{"formula": "Sr3Ir4Al4", "sg": "I-43m", "xc": "DFT (r2SCAN)", "unscreened free-carrier plasma energy ħω_p [eV]": 2.64, "lowest plasmon frequency [eV]": 2.94, "width of the transparent window on the high-energy side of the plasmon [eV]": 0.00, "quasi-static Q_LSPR (−ε1/ε2) at 633 nm": 0.50, "total solar absorptance of an opaque surface [%]": 43, "visible transmittance T_vis at a film thickness of 10 nm [%]": 43}
{"formula": "WCoPt2", "sg": "I4/mmm", "xc": "DFT (r2SCAN)", "unscreened free-carrier plasma energy ħω_p [eV]": 3.70, "total solar absorptance of an opaque surface [%]": 40, "visible transmittance T_vis at a film thickness of 10 nm [%]": 14, "interband ε2 averaged over 800–2500 nm": 42}
{"formula": "Ga4CaLi", "sg": "No. 187", "xc": "DFT (r2SCAN)", "unscreened free-carrier plasma energy ħω_p [eV]": 4.69, "unscreened plasma energy (minimum over polarisation directions) [eV]": 4.16, "lowest plasmon frequency [eV]": 13.61, "total solar absorptance of an opaque surface [%]": 44, "visible transmittance T_vis at a film thickness of 10 nm [%]": 20, "spectral width of the indefinite-permittivity range [eV]": 0.00}
{"formula": "Mg3Pd2Ag2", "sg": "C2/m", "xc": "DFT (r2SCAN)", "unscreened free-carrier plasma energy ħω_p [eV]": 7.01, "unscreened plasma energy (minimum over polarisation directions) [eV]": 6.30, "quasi-static Q_LSPR (−ε1/ε2) at 633 nm": 3.0, "total solar absorptance of an opaque surface [%]": 20, "visible transmittance T_vis at a film thickness of 10 nm [%]": 51, "spectral width of the indefinite-permittivity range [eV]": 0.00}
{"formula": "Hg2AsF6", "sg": "C2/m", "xc": "r2SCAN+rVV10", "unscreened free-carrier plasma energy ħω_p [eV]": 3.45, "unscreened plasma energy (minimum over polarisation directions) [eV]": 0.21, "lowest plasmon frequency [eV]": 3.54, "interband threshold energy Eib [eV]": 7.01, "width of the transparent window on the high-energy side of the plasmon [eV]": 3.47, "quasi-static Q_LSPR (−ε1/ε2) at 633 nm": 0.64}
{"formula": "ZnPtCa", "sg": "No. 62", "xc": "DFT (r2SCAN)", "unscreened free-carrier plasma energy ħω_p [eV]": 4.75, "unscreened plasma energy (minimum over polarisation directions) [eV]": 4.29, "lowest plasmon frequency [eV]": 6.98, "quasi-static Q_LSPR (−ε1/ε2) at 633 nm": 0.01, "total solar absorptance of an opaque surface [%]": 41, "visible transmittance T_vis at a film thickness of 10 nm [%]": 24}
{"formula": "Ba3Pd4Sb4", "sg": "C2/m", "xc": "r2SCAN+rVV10", "unscreened free-carrier plasma energy ħω_p [eV]": 2.97, "unscreened plasma energy (minimum over polarisation directions) [eV]": 2.05, "lowest plasmon frequency [eV]": 11.58, "total solar absorptance of an opaque surface [%]": 55, "visible transmittance T_vis at a film thickness of 10 nm [%]": 47, "spectral width of the indefinite-permittivity range [eV]": 0.00}
{"formula": "SnNb4C2As", "sg": "No. 187", "xc": "DFT (r2SCAN)", "unscreened free-carrier plasma energy ħω_p [eV]": 4.76, "unscreened plasma energy (minimum over polarisation directions) [eV]": 3.45, "lowest plasmon frequency [eV]": 20.62, "total solar absorptance of an opaque surface [%]": 42, "visible transmittance T_vis at a film thickness of 10 nm [%]": 23, "spectral width of the indefinite-permittivity range [eV]": 0.00}
{"formula": "CrRh2Ge", "sg": "No. 139", "xc": "DFT (r2SCAN)", "unscreened free-carrier plasma energy ħω_p [eV]": 2.57, "unscreened plasma energy (minimum over polarisation directions) [eV]": 2.13, "lowest plasmon frequency [eV]": 14.90, "total solar absorptance of an opaque surface [%]": 41, "visible transmittance T_vis at a film thickness of 10 nm [%]": 10, "spectral width of the indefinite-permittivity range [eV]": 0.00}
{"formula": "Ga2InRh2", "sg": "No. 127", "xc": "DFT (r2SCAN)", "unscreened free-carrier plasma energy ħω_p [eV]": 4.85, "unscreened plasma energy (minimum over polarisation directions) [eV]": 3.71, "lowest plasmon frequency [eV]": 15.40, "total solar absorptance of an opaque surface [%]": 45, "visible transmittance T_vis at a film thickness of 10 nm [%]": 28, "spectral width of the indefinite-permittivity range [eV]": 0.00}
{"formula": "GaPd2La", "sg": "No. 62", "xc": "DFT (r2SCAN)", "unscreened free-carrier plasma energy ħω_p [eV]": 2.80, "unscreened plasma energy (minimum over polarisation directions) [eV]": 2.59, "lowest plasmon frequency [eV]": 11.92, "quasi-static Q_LSPR (−ε1/ε2) at 633 nm": 0.03, "total solar absorptance of an opaque surface [%]": 44, "visible transmittance T_vis at a film thickness of 10 nm [%]": 25}
{"formula": "In5AuRh6", "sg": "No. 65", "xc": "DFT (r2SCAN)", "unscreened free-carrier plasma energy ħω_p [eV]": 4.03, "unscreened plasma energy (minimum over polarisation directions) [eV]": 3.96, "lowest plasmon frequency [eV]": 12.26, "quasi-static Q_LSPR (−ε1/ε2) at 633 nm": 0.03, "total solar absorptance of an opaque surface [%]": 45, "visible transmittance T_vis at a film thickness of 10 nm [%]": 25}
{"formula": "NiTaGe", "sg": "No. 129", "xc": "DFT (r2SCAN)", "unscreened free-carrier plasma energy ħω_p [eV]": 2.94, "unscreened plasma energy (minimum over polarisation directions) [eV]": 2.79, "lowest plasmon frequency [eV]": 20.04, "total solar absorptance of an opaque surface [%]": 46, "visible transmittance T_vis at a film thickness of 10 nm [%]": 23, "spectral width of the indefinite-permittivity range [eV]": 0.00}
{"formula": "Y6Si2TeSe3", "sg": "No. 12", "xc": "r2SCAN+rVV10", "unscreened free-carrier plasma energy ħω_p [eV]": 3.58, "unscreened plasma energy (minimum over polarisation directions) [eV]": 3.00, "lowest plasmon frequency [eV]": 16.13, "total solar absorptance of an opaque surface [%]": 62, "visible transmittance T_vis at a film thickness of 10 nm [%]": 48, "spectral width of the indefinite-permittivity range [eV]": 0.00}
{"formula": "Ca3Rh7Ga2", "sg": "R-3m", "xc": "DFT (r2SCAN)", "unscreened free-carrier plasma energy ħω_p [eV]": 2.71, "unscreened plasma energy (minimum over polarisation directions) [eV]": 1.90, "lowest plasmon frequency [eV]": 10.35, "quasi-static Q_LSPR (−ε1/ε2) at 633 nm": 0.62, "total solar absorptance of an opaque surface [%]": 33, "visible transmittance T_vis at a film thickness of 10 nm [%]": 21}
{"formula": "CaLaNiSi", "sg": "R3m", "xc": "r2SCAN+rVV10", "unscreened free-carrier plasma energy ħω_p [eV]": 2.94, "unscreened plasma energy (minimum over polarisation directions) [eV]": 1.91, "lowest plasmon frequency [eV]": 12.17, "quasi-static Q_LSPR (−ε1/ε2) at 633 nm": 0.31, "total solar absorptance of an opaque surface [%]": 44, "visible transmittance T_vis at a film thickness of 10 nm [%]": 42}
{"formula": "Ir5Mo", "sg": "No. 189", "xc": "DFT (r2SCAN)", "unscreened free-carrier plasma energy ħω_p [eV]": 5.44, "unscreened plasma energy (minimum over polarisation directions) [eV]": 4.56, "lowest plasmon frequency [eV]": 12.15, "quasi-static Q_LSPR (−ε1/ε2) at 633 nm": 0.14, "total solar absorptance of an opaque surface [%]": 30, "visible transmittance T_vis at a film thickness of 10 nm [%]": 9}
{"formula": "La3Au4Sn2", "sg": "C2/m", "xc": "DFT (r2SCAN)", "unscreened free-carrier plasma energy ħω_p [eV]": 2.78, "unscreened plasma energy (minimum over polarisation directions) [eV]": 2.20, "lowest plasmon frequency [eV]": 12.07, "quasi-static Q_LSPR (−ε1/ε2) at 633 nm": 0.09, "total solar absorptance of an opaque surface [%]": 46, "visible transmittance T_vis at a film thickness of 10 nm [%]": 30}
{"formula": "Ca2RhPt4Ge3", "sg": "P-4m2", "xc": "DFT (r2SCAN)", "unscreened free-carrier plasma energy ħω_p [eV]": 3.19, "unscreened plasma energy (minimum over polarisation directions) [eV]": 2.02, "lowest plasmon frequency [eV]": 14.79, "quasi-static Q_LSPR (−ε1/ε2) at 633 nm": 0.42, "total solar absorptance of an opaque surface [%]": 40, "visible transmittance T_vis at a film thickness of 10 nm [%]": 30}
{"formula": "Sr2PdAs2", "sg": "C2/m", "xc": "r2SCAN+rVV10", "unscreened free-carrier plasma energy ħω_p [eV]": 2.49, "unscreened plasma energy (minimum over polarisation directions) [eV]": 0.95, "lowest plasmon frequency [eV]": 1.44, "width of the transparent window on the high-energy side of the plasmon [eV]": 0.00, "total solar absorptance of an opaque surface [%]": 61, "visible transmittance T_vis at a film thickness of 10 nm [%]": 37}
{"formula": "HfMnN2", "sg": "No. 141", "xc": "DFT (r2SCAN)", "unscreened free-carrier plasma energy ħω_p [eV]": 4.17, "unscreened plasma energy (minimum over polarisation directions) [eV]": 2.69, "lowest plasmon frequency [eV]": 15.89, "total solar absorptance of an opaque surface [%]": 64, "visible transmittance T_vis at a film thickness of 10 nm [%]": 73, "spectral width of the indefinite-permittivity range [eV]": 0.09}
{"formula": "YSc2MgO", "sg": "P4/mmm", "xc": "DFT (r2SCAN)", "unscreened free-carrier plasma energy ħω_p [eV]": 2.93, "unscreened plasma energy (minimum over polarisation directions) [eV]": 2.87, "lowest plasmon frequency [eV]": 6.94, "total solar absorptance of an opaque surface [%]": 49, "visible transmittance T_vis at a film thickness of 10 nm [%]": 28, "spectral width of the indefinite-permittivity range [eV]": 0.00}
{"formula": "Cu4YLa", "sg": "No. 71", "xc": "DFT (r2SCAN)", "unscreened free-carrier plasma energy ħω_p [eV]": 4.48, "unscreened plasma energy (minimum over polarisation directions) [eV]": 3.32, "lowest plasmon frequency [eV]": 11.96, "quasi-static Q_LSPR (−ε1/ε2) at 633 nm": 1.6, "total solar absorptance of an opaque surface [%]": 30, "visible transmittance T_vis at a film thickness of 10 nm [%]": 50}
{"formula": "Co2Fe2V2GeSi", "sg": "No. 115", "xc": "DFT (r2SCAN)", "unscreened free-carrier plasma energy ħω_p [eV]": 1.76, "lowest plasmon frequency [eV]": 21.47, "total solar absorptance of an opaque surface [%]": 43, "visible transmittance T_vis at a film thickness of 10 nm [%]": 8, "spectral width of the indefinite-permittivity range [eV]": 0.00, "interband ε2 averaged over 800–2500 nm": 19}
{"formula": "Nb7B4C4", "sg": "No. 71", "xc": "DFT (r2SCAN)", "unscreened free-carrier plasma energy ħω_p [eV]": 3.81, "unscreened plasma energy (minimum over polarisation directions) [eV]": 1.91, "lowest plasmon frequency [eV]": 23.22, "total solar absorptance of an opaque surface [%]": 43, "visible transmittance T_vis at a film thickness of 10 nm [%]": 17, "spectral width of the indefinite-permittivity range [eV]": 0.00}
{"formula": "In4PtMg", "sg": "No. 63", "xc": "DFT (r2SCAN)", "unscreened free-carrier plasma energy ħω_p [eV]": 4.90, "unscreened plasma energy (minimum over polarisation directions) [eV]": 4.04, "lowest plasmon frequency [eV]": 12.26, "quasi-static Q_LSPR (−ε1/ε2) at 633 nm": 0.51, "total solar absorptance of an opaque surface [%]": 27, "visible transmittance T_vis at a film thickness of 10 nm [%]": 14}
{"formula": "Ta2NiTe6", "sg": "C2/m", "xc": "r2SCAN+rVV10", "unscreened free-carrier plasma energy ħω_p [eV]": 1.82, "unscreened plasma energy (minimum over polarisation directions) [eV]": 0.56, "lowest plasmon frequency [eV]": 18.14, "total solar absorptance of an opaque surface [%]": 59, "visible transmittance T_vis at a film thickness of 10 nm [%]": 37, "spectral width of the indefinite-permittivity range [eV]": 0.02}
{"formula": "AlGa4Ag3Ba2", "sg": "No. 115", "xc": "DFT (r2SCAN)", "unscreened free-carrier plasma energy ħω_p [eV]": 4.42, "unscreened plasma energy (minimum over polarisation directions) [eV]": 3.20, "lowest plasmon frequency [eV]": 11.20, "quasi-static Q_LSPR (−ε1/ε2) at 633 nm": 0.54, "total solar absorptance of an opaque surface [%]": 36, "visible transmittance T_vis at a film thickness of 10 nm [%]": 33}
{"formula": "Pd8Bi2As", "sg": "P4/mmm", "xc": "DFT (r2SCAN)", "unscreened free-carrier plasma energy ħω_p [eV]": 3.68, "unscreened plasma energy (minimum over polarisation directions) [eV]": 2.71, "lowest plasmon frequency [eV]": 19.64, "quasi-static Q_LSPR (−ε1/ε2) at 633 nm": 0.23, "total solar absorptance of an opaque surface [%]": 39, "visible transmittance T_vis at a film thickness of 10 nm [%]": 21}
{"formula": "AlPt5Y", "sg": "No. 123", "xc": "DFT (r2SCAN)", "unscreened free-carrier plasma energy ħω_p [eV]": 4.80, "unscreened plasma energy (minimum over polarisation directions) [eV]": 4.01, "total solar absorptance of an opaque surface [%]": 42, "visible transmittance T_vis at a film thickness of 10 nm [%]": 16, "spectral width of the indefinite-permittivity range [eV]": 0.00, "interband ε2 averaged over 800–2500 nm": 25}
{"formula": "IrRh9V2", "sg": "No. 123", "xc": "DFT (r2SCAN)", "unscreened free-carrier plasma energy ħω_p [eV]": 4.89, "unscreened plasma energy (minimum over polarisation directions) [eV]": 4.20, "lowest plasmon frequency [eV]": 9.31, "quasi-static Q_LSPR (−ε1/ε2) at 633 nm": 0.43, "total solar absorptance of an opaque surface [%]": 23, "visible transmittance T_vis at a film thickness of 10 nm [%]": 7}
{"formula": "Rh3PrC", "sg": "No. 221", "xc": "DFT (r2SCAN)", "unscreened free-carrier plasma energy ħω_p [eV]": 2.72, "lowest plasmon frequency [eV]": 7.32, "total solar absorptance of an opaque surface [%]": 49, "visible transmittance T_vis at a film thickness of 10 nm [%]": 16, "interband ε2 averaged over 800–2500 nm": 22}